First-principles data

Within r2SCAN, La4NdRu4As2P2O6 (I4/mmm, no. 139) (spin-orbit: if heavy) is found to have a r2SCAN resistivity of a square wire of width 8 nm at 300 K, including any spin-orbit correction of 40.0 micro-ohm cm.